Computed values

Within ωB97M-V//r²SCAN+rVV10, the reaction O-H* + AlMe2(OiPr) → O-AlMe2* + iPrOH (AlMe2(OiPr) = isopropoxodimethylaluminium) at a full inhibitor layer of acetic acid (bound by AcOH + OH* → C2H3O2* + H2O; 3.4 per nm²), less one molecule per cell, on amorphous SiO2 with 4.1 OH per nm² (1.45 nm² cell) (remark: not checked against measurements; one patch of a glass that a learned potential made; the slab has a lower form) is found to have a TS energy relative to separated reactants of -0.96 eV, a transition-state energy relative to the adsorbed state of 0.47 eV, a ΔE_rxn (separated reactants → adsorbed products) of -1.94 eV and a net reaction energy with reactants and products at infinite separation of -0.85 eV.